[r2SCAN+U] triclinic VB3O6 (space group P-1): mass density = 2.57 g/cm^3
[r2SCAN meta-GGA] trigonal LiAgSnF6 (space group P-31c): mass density = 4.85 g/cm^3, formation energy with respect to competing phases = 68 meV/atom, E_coh per atom = 3.90 eV/atom
[r2SCAN+rVV10] K5AuSb2 (space group Pmmn): mass density = 3.62 g/cm^3, E_coh per atom = 2.18 eV/atom, N(EF) = 0.028 per eV per atom
[GGA-PBE] hexagonal CaTi2B6 (space group P6/mmm): mass density = 3.85 g/cm^3, formation energy with respect to competing phases = 65 meV/atom, E_coh per atom = 6.31 eV/atom, N(EF) = 0.24 per eV per atom
[r2SCAN+rVV10] Ag2Se (space group P212121): mass density = 8.31 g/cm^3, formation energy with respect to competing phases = -68 meV/atom, E_coh per atom = 3.14 eV/atom, N(EF) = 0.02 per eV per atom; vs measured: density 8.25 g/cm³ (α, orthorhombic, pycnometric), cohesive energy 2.91 eV per atom (heats of formation)
[r2SCAN meta-GGA] cubic perovskite lead zirconate: mass density = 7.99 g/cm^3, formation energy with respect to competing phases = 92 meV/atom, E_coh per atom = 6.06 eV/atom; vs measured: density 7.9826 g/cm³ (cubic perovskite, 520 K, X-ray density from lattice constant)
[r2SCAN meta-GGA] CsNbMoO6 (space group Ima2): mass density = 4.83 g/cm^3, formation energy with respect to competing phases = -24 meV/atom, E_coh per atom = 5.84 eV/atom
[r2SCAN meta-GGA] NaRh2B2 (space group Fddd): mass density = 5.97 g/cm^3, formation energy with respect to competing phases = 17 meV/atom, E_coh per atom = 5.20 eV/atom, N(EF) = 0.24 per eV per atom
[r2SCAN+rVV10] orthorhombic barium hydroxide (space group Imm2): mass density = 4.22 g/cm^3, formation energy with respect to competing phases = 136 meV/atom, E_coh per atom = 4.37 eV/atom; vs measured: Ba(OH)2 (phase not stated): density 4.5 g/cm³ (powder, relative density)
[GGA-PBE] orthorhombic V7Cr2B2C7 (space group Cmmm): mass density = 5.89 g/cm^3, E_coh per atom = 6.79 eV/atom, N(EF) = 0.50 per eV per atom
[r2SCAN meta-GGA] hexagonal Zr2CP (space group P63/mmc): mass density = 5.91 g/cm^3, formation energy with respect to competing phases = 38 meV/atom, E_coh per atom = 6.84 eV/atom, N(EF) = 0.42 per eV per atom
[r2SCAN meta-GGA] cubic calcium (space group P4132): mass density = 1.51 g/cm^3, formation energy with respect to competing phases = 38 meV/atom, E_coh per atom = 2.04 eV/atom, N(EF) = 1.03 per eV per atom; vs measured: Ca (Fm-3m): cohesive energy 1.825 eV per atom; Ca (fc cubic, Fm-3m): density 1.55 g/cm³ (293 K)